First-principles data

1. alpha-Al₂O₃ in R3̄c, defect pair of Ga replacing Al and Hf replacing Al (GaAl–HfAl), charge -1, atom: Hf with 6 O at 2.03 to 2.17 Å and 1 Ga at 2.52 Å, part of the defect: r²SCAN ΔSCF (remark: such values missed their lab check, which had only other elements; the frozen core may make Hf's shifts 10 to 20% too large) core-level Hf 4f binding-energy shift (relative to Hf on Al's site at charge +1) -2.95 eV, initial-state part of the Hf 4f shift (relative to Hf on Al's site at charge +1) -2.47 eV, final-state (screening) part of the Hf 4f shift (relative to Hf on Al's site at charge +1) -0.48 eV
2. monoclinic HfO2 in P21/c, C on O's site next to W on Hf's site, charge 0, on the O site with 3 Hf at 2.04 to 2.14 Å, atom: Hf with 6 O at 2.04 to 2.24 Å and 1 C at 2.20 Å, 2.2 Å from the defect: r²SCAN ΔSCF (remark: such values missed their lab check, which had only other elements; the frozen core may make Hf's shifts 10 to 20% too large) core-level Hf 4f binding-energy shift (relative to the perfect crystal) -0.42 eV, initial-state part of the Hf 4f shift (relative to the perfect crystal) -0.24 eV, final-state (screening) part of the Hf 4f shift (relative to the perfect crystal) -0.18 eV
3. HfO₂/GaN(0001) stack, Hf atom (bonded to 4 O at 2.04 to 2.15 Å and 2 N at 2.37 to 2.41 Å; 3.1 Å from the defect's centre; 0.9 Å into the amorphous HfO2 from the interface at the N face (000-1) of GaN) at an N dangling bond (backed by three Ga) (charge 0; spin moment 1 μB; 1.2 Å into the GaN from the interface at the N face (000-1) of GaN) in a stack: r²SCAN ΔSCF on HSE06 geometries (remark: atoms' shifts narrowly missed their lab check; one small model of the interface; the mean of any spin-split line; the frozen core made Hf's shifts 21% too large in test molecules) core-level Hf 4f binding-energy shift (relative to the mean line inside the amorphous HfO2 without the defect) 0.13 eV
4. amorphous HfO₂ film on amorphous SiO₂, Hf atom (bonded to 6 O at 1.98 to 2.13 Å; 3.5 Å from the defect's centre; 3.4 Å into the amorphous HfO2 from the interface) at interstitial H (charge +1; 5.8 Å into the amorphous HfO2 from the interface) in a stack: HSE06 ΔSCF (remark: atoms' shifts narrowly missed their lab check; one small model of the interface; the frozen core made Hf's shifts 21% too large in test molecules) core-level Hf 4f binding-energy shift (relative to the same atom without the defect) 0.14 eV
5. (100)-oriented orthorhombic Hf₀.₅Zr₀.₅O₂ on amorphous SiO₂, Hf atom (bonded to 6 O at 1.93 to 2.57 Å; 4.6 Å from the defect's centre; 1.4 Å into the orthorhombic Hf0.5Zr0.5O2 from the interface) at an O vacancy with added H (charge +3; 1.4 Å into the amorphous SiO2 from the interface) in a stack: PBEsol ΔSCF on HSE06 geometries (remark: atoms' shifts narrowly missed their lab check; one small model of the interface; the alloy is an ordered stand-in; includes a wider rearrangement of the stack; atoms move off their sites; the passivant doesn't stay bonded at the defect; the frozen core made Hf's shifts 21% too large in test molecules) core-level Hf 4f binding-energy shift (relative to the same atom without the defect) 0.41 eV, initial-state part of the Hf 4f shift (relative to the same atom without the defect) 0.44 eV, final-state (screening) part of the Hf 4f shift (relative to the same atom without the defect) -0.03 eV